First-principles data

With WC, we obtain for Zr₅Zn [No. 123] a DOS near E_F (about ±0.2 eV) of 1.325 states/eV per atom. Calculations on Na₃CuAgAuC₆ [No. 8] with PBEsol (remark: doubtful) yield an average high-frequency dielectric constant of 4.745 and a polarization-averaged long-wavelength refractive index of 2.178. With SCAN, we obtain for CsLiHgTe₂ [No. 67] a calculated band gap of 1.98 eV. Calculations on C15 LaNi2 [Fd-3m] with BLYP yield a DOS near E_F (about ±0.2 eV) of 0.596 states/eV per atom. With PBEsol, we obtain for Mg4Al3GaAs4O4 [P1] (remark: doubtful) a static dielectric constant ε_0 of 13.5. Calculations on ZrHgTe2 [R-3m] with r2SCAN yield a ρ_calc of 6.894 g/cm3, a mean nearest-neighbor separation of 3.128 Å, a lattice parameter a of 3.992 Å, a lattice parameter c of 28.64 Å and an average of the 3 shortest interatomic distances from the Te site of 2.912 Å. With HSE06, we obtain for La₂PdCuGe₂ [No. 187] (pressure: 3 GPa) a calculated band gap of 0.00 eV. Calculations on ZnHg3S4 [P-43m] with PBEsol yield a lattice thermal conductivity at 300 K, averaged over x, y and z of 1.487 W/m·K and an average κ_L at 300 K (isotopically pure) of 1.496 W/m·K.